First-principles data

At the rVV10 level, Ge1 Se2 [P6_3mc] (-3% isotropic strain within the (0001) plane) shows a volume of 23 Å³ per atom.

According to PET-OMAD-S (machine-learned potential), Al1 In1 P1 Sb1 [P-4m2] has a bulk modulus of 57 GPa.

According to r2SCAN, Fe3 Ga12 Ru1 [Amm2] has a theoretical band gap of 0.5 eV.

According to r2SCAN, Ba1 F1 Te2 Y1 [P4/mmm] has a lowest optical phonon at the zone centre (negative if imaginary) of 38.81 cm⁻¹, a mean lattice thermal conductivity at 300 K of 3.488 W/(m K), a lattice thermal conductivity across the c axis at 300 K of 2.454 W/(m K), a lattice thermal conductivity along the c axis at 300 K of 5.556 W/(m K) and a mean lattice thermal conductivity at 300 K with a single isotope of each element of 3.502 W/(m K).